| crystal | symmetry | functional | Pd 4d partial density of states at the Fermi level per eV per Pd atom | Sn 5s partial density of states at the Fermi level per eV per Sn atom | Sn 5p partial density of states at the Fermi level per eV per Sn atom | As 4s partial density of states at the Fermi level per eV per As atom | As 4p partial density of states at the Fermi level per eV per As atom |
|---|---|---|---|---|---|---|---|
| PdSn5As4 | I4/mmm | r²SCAN | 0.20 | 0.14 | 0.30 | 0.034 | 0.38 |